Calculated properties

| compound | space group | theory | result | observed |
|---|---|---|---|---|
| rhombohedral SnMnAgTlBr₆ | R3, #146 | PET-OMat-S (machine-learned potential) | Hill shear modulus 5.83 GPa; VRH-averaged elastic modulus E 16.16 GPa; highest zone-center phonon frequency of the computed cell 149.4 cm-1; E_mix (ref. Tl₂MnSnBr₆ and Ag₂MnSnBr₆, both R-3) 18.78 meV/atom; Poisson's ratio (Voigt–Reuss–Hill average) 0.387; isotropic aggregate V_P 2.514 km s⁻¹ | - |
| Y2InN | Cmcm | PET-MAD-S 1.6 (machine-learned potential) | Hill shear modulus 61.60 GPa; VRH-averaged elastic modulus E 148.8 GPa; Poisson's ratio (Voigt–Reuss–Hill average) 0.208; isotropic aggregate V_P 5.179 km s⁻¹; transverse sound velocity v_t of the polycrystalline aggregate 3.145 km s⁻¹; Debye temperature derived from elastic moduli 378.4 K | - |
| orthorhombic GaAl₂Ni₃Gd₃ | Amm2, #38 | SevenNet-0 (machine-learned potential) | Hill shear modulus 22.86 GPa; VRH-averaged elastic modulus E 63.50 GPa; highest zone-center phonon frequency of the computed cell 268.3 cm-1; E_mix (ref. GdNiAl and GdNiGa, both P-62m) -7.012 meV/atom; Poisson's ratio (Voigt–Reuss–Hill average) 0.389; isotropic aggregate V_P 4.042 km s⁻¹ | - |
| Y3Ru2Zn | P4/mmm | PET-OMat-S (machine-learned potential) | Hill shear modulus 31.42 GPa; VRH-averaged elastic modulus E 83.59 GPa; single-crystal elastic constant C11 148.5 GPa; single-crystal elastic constant C12 65.82 GPa; single-crystal elastic constant C13 50.14 GPa; single-crystal elastic constant C33 117.3 GPa | - |
| monoclinic Sn₄AgAuNiCo | Cm, #8 | MACE-MPA-0 (machine-learned potential) | Hill shear modulus 34.07 GPa; VRH-averaged elastic modulus E 89.73 GPa; highest zone-center phonon frequency of the computed cell 200.9 cm-1; E_mix (ref. Ni₂AuAgSn₄ and Co₂AuAgSn₄, both C2/m) -1.321 meV/atom; Poisson's ratio (Voigt–Reuss–Hill average) 0.317; isotropic aggregate V_P 3.711 km s⁻¹ | - |
| tetragonal Pt₄Rh | I4/m, #87 | MACE-MPA-0 (machine-learned potential) | Hill shear modulus 68.71 GPa; VRH-averaged elastic modulus E 188.6 GPa; single-crystal elastic constant C11 324.1 GPa; single-crystal elastic constant C12 199.6 GPa; single-crystal elastic constant C13 215.8 GPa; single-crystal elastic constant C33 311.4 GPa | - |
| WPt5 | Cmmm | PET-OMat-S (machine-learned potential) | Hill shear modulus 83.43 GPa; VRH-averaged elastic modulus E 225.2 GPa; Poisson's ratio (Voigt–Reuss–Hill average) 0.350; isotropic aggregate V_P 4.196 km s⁻¹; transverse sound velocity v_t of the polycrystalline aggregate 2.016 km s⁻¹; Debye temperature derived from elastic moduli 269.9 K | - |
| Ta4FePt | P4/mcc | PET-OMat-S (machine-learned potential) | Hill shear modulus 74.13 GPa; VRH-averaged elastic modulus E 199.7 GPa; single-crystal elastic constant C11 321.7 GPa; single-crystal elastic constant C12 207.6 GPa; single-crystal elastic constant C13 125.3 GPa; single-crystal elastic constant C33 400.1 GPa | - |
| MnP-type molybdenum monoarsenide | Pnma, #62 | MACE-MPA-0 (machine-learned potential) | Hill shear modulus 107.0 GPa; VRH-averaged elastic modulus E 271.5 GPa; Poisson's ratio (Voigt–Reuss–Hill average) 0.269; isotropic aggregate V_P 6.217 km s⁻¹; transverse sound velocity v_t of the polycrystalline aggregate 3.497 km s⁻¹; Debye temperature derived from elastic moduli 457.7 K | - |
| cubic RhLiNaKH₆ | F-43m, #216 | PET-OMAD-S (machine-learned potential) | Hill shear modulus 24.63 GPa; VRH-averaged elastic modulus E 60.11 GPa; highest zone-center phonon frequency of the computed cell 1908 cm-1; E_mix (ref. Na₂LiRhH₆ and K₂LiRhH₆, both Fm-3m) 11.94 meV/atom; Poisson's ratio (Voigt–Reuss–Hill average) 0.220; isotropic aggregate V_P 4.975 km s⁻¹ | - |
| tetragonal CuNa₂Cl₃ | I4/mmm, #139 | r2SCAN | Hill shear modulus 16.40 GPa; VRH-averaged elastic modulus E 42.55 GPa; Poisson's ratio (Voigt–Reuss–Hill average) 0.297; isotropic aggregate V_P 4.355 km s⁻¹; transverse sound velocity v_t of the polycrystalline aggregate 2.338 km s⁻¹; Debye temperature derived from elastic moduli 286.8 K | - |
| tetragonal Ti₂HfGe₂ | P4/mbm, #127 | PET-OMAD-S (machine-learned potential) | Hill shear modulus 82.21 GPa; VRH-averaged elastic modulus E 202.9 GPa; single-crystal elastic constant C11 260.4 GPa; single-crystal elastic constant C12 69.31 GPa; single-crystal elastic constant C13 76.36 GPa; single-crystal elastic constant C33 190.0 GPa | - |
| monoclinic ZnSnCdO₃ | P2₁/m, #11 | SevenNet-l3i5 (machine-learned potential) | Hill shear modulus 16.46 GPa; VRH-averaged elastic modulus E 44.14 GPa; Poisson's ratio (Voigt–Reuss–Hill average) 0.341; isotropic aggregate V_P 3.244 km s⁻¹; transverse sound velocity v_t of the polycrystalline aggregate 1.595 km s⁻¹; Debye temperature derived from elastic moduli 217.5 K | - |
| tetragonal AlMg₂NaS₄ | I-42m, #121 | r2SCAN | Hill shear modulus 16.61 GPa; VRH-averaged elastic modulus E 44.94 GPa; single-crystal elastic constant C11 83.83 GPa; single-crystal elastic constant C12 42.18 GPa; single-crystal elastic constant C13 47.49 GPa; single-crystal elastic constant C33 47.14 GPa | - |
| Zr4Fe3RuCo16 | P-43m | MACE-MPA-0 (machine-learned potential) | Hill shear modulus 66.27 GPa; VRH-averaged elastic modulus E 177.7 GPa; highest zone-center phonon frequency of the computed cell 319.9 cm-1; E_mix (ref. ZrFeCo₄ and ZrRuCo₄, both F-43m) 5.526 meV/atom; Poisson's ratio (Voigt–Reuss–Hill average) 0.341; isotropic aggregate V_P 5.713 km s⁻¹ | - |
| monoclinic SnNaF₂Cl | P2₁/m, #11 | PBEsol | Hill shear modulus 9.19 GPa; VRH-averaged elastic modulus E 24.60 GPa; Poisson's ratio (Voigt–Reuss–Hill average) 0.339; isotropic aggregate V_P 3.169 km s⁻¹; transverse sound velocity v_t of the polycrystalline aggregate 1.563 km s⁻¹ | - |
| tetragonal ordered LaAs₀.₅Sb₀.₃₇₅P₀.₁₂₅ | I4/mmm, #139 | PET-MAD-S 1.6 (machine-learned potential) | Hill shear modulus 38.61 GPa; VRH-averaged elastic modulus E 94.21 GPa; highest zone-center phonon frequency of the computed cell 201.2 cm-1; E_mix (ref. La₂AsSb and La₂AsP, both P4/mmm) 3.055 meV/atom; Poisson's ratio (Voigt–Reuss–Hill average) 0.220; isotropic aggregate V_P 4.227 km s⁻¹ | - |
| monoclinic NiPd₂Co₆ | C2/m, #12 | EAM (force field) | Hill shear modulus 55.92 GPa; VRH-averaged elastic modulus E 151.3 GPa; highest zone-center phonon frequency of the computed cell 267.5 cm-1; Poisson's ratio (Voigt–Reuss–Hill average) 0.353; isotropic aggregate V_P 5.078 km s⁻¹; transverse sound velocity v_t of the polycrystalline aggregate 2.423 km s⁻¹ | - |
| tetragonal AgLi₃K₄Se₄ | I-42m, #121 | PET-MAD-S 1.6 (machine-learned potential) | Hill shear modulus 15.31 GPa; VRH-averaged elastic modulus E 38.37 GPa; highest zone-center phonon frequency of the computed cell 339.8 cm-1; E_mix (ref. KAgSe and KLiSe, both P4/nmm) 3.318 meV/atom; Poisson's ratio (Voigt–Reuss–Hill average) 0.253; isotropic aggregate V_P 3.731 km s⁻¹ | - |
| chalcopyrite ZnGeSb2 | I-42d | PBEsol | Hill shear modulus 27.65 GPa; VRH-averaged elastic modulus E 70.48 GPa; single-crystal elastic constant C11 77.78 GPa; single-crystal elastic constant C12 39.32 GPa; single-crystal elastic constant C13 39.28 GPa; single-crystal elastic constant C33 77.70 GPa | - |
| ScBiO4 | P2/c | PBEsol | Hill shear modulus 63.47 GPa; VRH-averaged elastic modulus E 165.6 GPa; Poisson's ratio (Voigt–Reuss–Hill average) 0.305; isotropic aggregate V_P 5.684 km s⁻¹; transverse sound velocity v_t of the polycrystalline aggregate 3.012 km s⁻¹ | - |
| cubic Os₄Mo₄V₅Ta₃ | P-43m, #215 | SevenNet-l3i5 (machine-learned potential) | Hill shear modulus 49.10 GPa; VRH-averaged elastic modulus E 137.3 GPa; highest zone-center phonon frequency of the computed cell 257.1 cm-1; E_mix (ref. Ta₂MoOs and V₂MoOs, both Fm-3m) -20.82 meV/atom; Poisson's ratio (Voigt–Reuss–Hill average) 0.398; isotropic aggregate V_P 4.643 km s⁻¹ | - |
| tetragonal CsIF | I4/mmm, #139 | SevenNet-l3i5+D3(BJ) (machine-learned potential) | Hill shear modulus 5.82 GPa; VRH-averaged elastic modulus E 15.64 GPa; single-crystal elastic constant C11 21.32 GPa; single-crystal elastic constant C12 11.49 GPa; single-crystal elastic constant C13 12.86 GPa; single-crystal elastic constant C33 39.12 GPa | - |
| monoclinic ReSrO₃ | C2/m, #12 | MACE-MPA-0 (machine-learned potential) | Hill shear modulus 38.24 GPa; VRH-averaged elastic modulus E 98.35 GPa; Poisson's ratio (Voigt–Reuss–Hill average) 0.286; isotropic aggregate V_P 4.368 km s⁻¹; transverse sound velocity v_t of the polycrystalline aggregate 2.392 km s⁻¹; Debye temperature derived from elastic moduli 315.2 K | - |
| Zr4CuAs | P4/mcc | MACE-MPA-0 (machine-learned potential) | Hill shear modulus 46.33 GPa; VRH-averaged elastic modulus E 122.7 GPa; single-crystal elastic constant C11 180.7 GPa; single-crystal elastic constant C12 88.54 GPa; single-crystal elastic constant C13 86.21 GPa; single-crystal elastic constant C33 167.0 GPa | - |
| monoclinic Pt₃NiNb₈ | C2/m, #12 | MACE-MPA-0 (machine-learned potential) | Hill shear modulus 48.27 GPa; VRH-averaged elastic modulus E 133.6 GPa; highest zone-center phonon frequency of the computed cell 208.9 cm-1; E_mix (ref. Nb₂Pt and Nb₂Ni, both Fmmm) -3.373 meV/atom; Poisson's ratio (Voigt–Reuss–Hill average) 0.384; isotropic aggregate V_P 4.739 km s⁻¹ | - |
| CaZrO3 | R-3 | PBEsol | Hill shear modulus 60.46 GPa; VRH-averaged elastic modulus E 157.9 GPa; single-crystal elastic constant C11 261.4 GPa; single-crystal elastic constant C12 131.2 GPa; single-crystal elastic constant C13 77.83 GPa | CaZrO3 (Pnma): Young's modulus = 180 GPa (ceramic) |
| KAgO2 | P2/m | PBEsol | Hill shear modulus 22.18 GPa; VRH-averaged elastic modulus E 58.16 GPa; Poisson's ratio (Voigt–Reuss–Hill average) 0.311; isotropic aggregate V_P 4.115 km s⁻¹; transverse sound velocity v_t of the polycrystalline aggregate 2.155 km s⁻¹; Debye temperature derived from elastic moduli 287.5 K | - |
| cubic ordered HfSi₀.₇₅Ge₀.₂₅ | Pm-3m, #221 | PET-OMAD-S (machine-learned potential) | Hill shear modulus 50.41 GPa; VRH-averaged elastic modulus E 133.0 GPa; highest zone-center phonon frequency of the computed cell 346.4 cm-1; E_mix (ref. HfSi and HfGe, both Fm-3m) 2.736 meV/atom; Poisson's ratio (Voigt–Reuss–Hill average) 0.319 | - |
| orthorhombic Pd₂Sr₃As₃ | Cmcm, #63 | PET-MAD-S 1.6 (machine-learned potential) | Hill shear modulus 31.29 GPa; VRH-averaged elastic modulus E 78.29 GPa; Poisson's ratio (Voigt–Reuss–Hill average) 0.251; isotropic aggregate V_P 3.991 km s⁻¹; transverse sound velocity v_t of the polycrystalline aggregate 2.301 km s⁻¹; Debye temperature derived from elastic moduli 261.6 K | - |
| NaSr3PbB3N6 | R-3m | PET-OMAD-S (machine-learned potential) | Hill shear modulus 44.49 GPa; VRH-averaged elastic modulus E 111.5 GPa; highest zone-center phonon frequency of the computed cell 1676 cm-1; Poisson's ratio (Voigt–Reuss–Hill average) 0.253; isotropic aggregate V_P 5.284 km s⁻¹; transverse sound velocity v_t of the polycrystalline aggregate 3.039 km s⁻¹ | - |
| monoclinic ordered Cd₀.₅Hg₀.₅Se | Cm, #8 | SevenNet-0+D3(BJ) (machine-learned potential) | Hill shear modulus 9.75 GPa; VRH-averaged elastic modulus E 27.44 GPa; Poisson's ratio (Voigt–Reuss–Hill average) 0.407; isotropic aggregate V_P 3.048 km s⁻¹; transverse sound velocity v_t of the polycrystalline aggregate 1.208 km s⁻¹; Debye temperature derived from elastic moduli 132.2 K | - |